First-principles data

r²SCAN run on amorphous InGaZnO4 quenched at 3 K/ps, O atom (neighbours Ga at 1.85 Å (which has 4 O), Ga at 1.90 Å (4 O), In at 2.08 Å (5 O); 2.53 Å from the defect) at an O vacancy holding one H (charge +1; as H on metal; the missing O was bonded to 1 In and 2 Ga; nearest metals Ga at 1.5 Å, Ga at 2.0 Å, In at 2.5 Å, In at 3.2 Å and Ga at 3.6 Å) (remark: not checked against measurements; a learned potential made the glass; includes a lasting rearrangement of the glass; without the cell's charged background, about 0.2 eV higher per unit of positive charge; with the core hole its sign may differ) finished: initial-state O 1s binding energy relative to the average for oxygen in the defect-free film = 0.76 eV, change in the atom's initial-state O 1s binding energy on introducing the defect = 1.09 eV
a collision-limit estimate on CCSD(T)//PBE0-D3(BJ) run on the gas-phase reaction YCp3(CO) → YCp3 + CO (remark: not checked against measurements; at the collision or kT/h limit) finished: log10 of an upper bound on the high-pressure rate constant in s⁻¹ at 300 °C = 13.1, log10 of an upper bound on the high-pressure rate constant in s⁻¹ at 400 °C = 13.1